Simulation summary

Formula  Case  Functional  Remark  Result
reaction Ru(acac)* + O* → Ru(CH3C(O)CHC(CH2)O)* + OH* on Ru(10-11)  acac: acetylacetonate  harmonic transition-state theory on r2SCAN+rVV10//rev-vdW-DF2  the same calculation in rev-vdW-DF2 missed its lab check on barriers; the barrier may be too low, as DFT didn't follow the whole path  log10 of the reverse reaction rate per site in s⁻¹ at unit coverages and 300 °C 2.9
cleavage of one Al–I bond of Al(acac)I2* to yield Al(acac)I* and I* on the Al/Co-terminated (110) surface of CoAl  acac: acetylacetonate  harmonic transition-state theory on r2SCAN+rVV10//rev-vdW-DF2  the same calculation in rev-vdW-DF2 missed its lab check on barriers; a pose with a barely broken bond is lower; the barrier may be far too high, as the path may not begin at the reactant's lowest pose; the slab's lower magnetic state isn't used  log10 of the reverse reaction rate per site in s⁻¹ at unit coverages and 300 °C 2.6
O atom transfer from adsorbed MoO2I to the Si-terminated (112) surface of tetragonal MoSi2, leaving MoOI*  -  harmonic transition-state theory on r2SCAN+rVV10//rev-vdW-DF2  the same calculation in rev-vdW-DF2 missed its lab check on barriers; only an estimate, as no saddle converged  log10 of the reverse reaction rate per site in s⁻¹ at unit coverages and 300 °C 6.2
dissociation of adsorbed RhCl into adsorbed Rh and Cl on Rh(211) with 7.5 preadsorbed O atoms per nm²  simulation cell of 1.07 nm² in the surface plane  harmonic transition-state theory on rev-vdW-DF2  this method missed its lab check on clean surfaces' barriers; the barrier may be far too high, as the path may not begin at the reactant's lowest pose; the surface itself rearranges; the layer rearranges into a higher form than its reference, and a lower one may exist  log10 of the reverse reaction rate per site in s⁻¹ at unit coverages and 300 °C 8.2
splitting of surface-bound SiI3OC(CH3)(CHC(CH3)(O)) into acac* and SiI3* on the Ni/Si-terminated (111) facet of NiSi  acac: acetylacetonate  harmonic transition-state theory on optB88-vdW//rev-vdW-DF2  the same calculation in rev-vdW-DF2 missed its lab check on barriers; only an estimate, as no saddle converged  log10 of the reverse reaction rate per site in s⁻¹ at unit coverages and 300 °C -1.3; log10 γ at 300 °C, γ = reaction probability per gas-surface collision 0.0
scission of AlH2F* into AlHF* and H* on γ-TiAl(110) terminated by Al  -  harmonic transition-state theory on RPBE//rev-vdW-DF2  -  log10 of the reverse reaction rate per site in s⁻¹ at unit coverages and 300 °C 9.5; log10 γ at 300 °C, γ = reaction probability per gas-surface collision 0.0
elementary step Mo(NH2)Br* → Mo(NH2)* + Br* on β-Mo2N(001) (Mo/N termination)  -  harmonic transition-state theory on optB88-vdW//rev-vdW-DF2  the same calculation in rev-vdW-DF2 missed its lab check on barriers  log10 of the reverse reaction rate per site in s⁻¹ at unit coverages and 300 °C 11.5
the reaction BF2* → BF* + F* on Mo(321) precovered with 23.4 B per nm²  1.11 nm² cell  harmonic transition-state theory on rev-vdW-DF2  this method missed its lab check on clean surfaces' barriers; the surface itself rearranges; the layer rearranges into a lower form than its reference; the layer has a lower arrangement that the search missed; the barrier may be too high, as the path starts above the reactants' lowest state  log10 of the reverse reaction rate per site in s⁻¹ at unit coverages and 300 °C 4.8
SiFN(CH3)2* → N(CH3)2* + SiF* on Si-terminated C54-TiSi2(111)  -  harmonic transition-state theory on rev-vdW-DF2  this method missed its lab check on barriers; a lower minimum than the products' lies just after the saddle  log10 of the reverse reaction rate per site in s⁻¹ at unit coverages and 300 °C 9.8
CH3C(CH2)CH3 transfer from adsorbed Ta(CH3C(CH2)CH3)Cl4 to the Al-terminated Al3Ta(110) surface to leave adsorbed TaCl4  -  harmonic transition-state theory on RPBE//rev-vdW-DF2  the program warned about an electronic state  log10 of the reverse reaction rate per site in s⁻¹ at unit coverages and 300 °C -0.1
elementary step HCOOH* + F* → HCOO* + HF* on Ir(111)  -  harmonic transition-state theory on RPBE//rev-vdW-DF2  -  log10 of the reverse reaction rate per site in s⁻¹ at unit coverages and 300 °C 6.6
reaction Al(C2H5)(hfac)* → Al(C2H5)* + hfac* on Al-terminated θ-CuAl2(001)  hfac: hexafluoroacetylacetonate  harmonic transition-state theory on rev-vdW-DF2  this method missed its lab check on barriers; the surface itself rearranges; no saddle was found on the path  log10 of the reverse reaction rate per site in s⁻¹ at unit coverages and 300 °C 6.0
fragmentation of adsorbed SiH3SiH2SiH2 into SiH2SiH2 and SiH3 adspecies on Si-terminated Mo5Si3(110)  -  harmonic transition-state theory on optB88-vdW//rev-vdW-DF2  the same calculation in rev-vdW-DF2 missed its lab check on barriers  log10 of the reverse reaction rate per site in s⁻¹ at unit coverages and 300 °C 0.5